{"formula": "CoIrPdNi5Si8", "sg": "Pm", "xc": "LAK", "remark": "doubtful: it includes the strain energy of another functional's geometry", "ΔE_mix vs. Pm CoPd2Ni5Si8 and Pm CoIr2Ni5Si8 [meV per atom]": -3.075}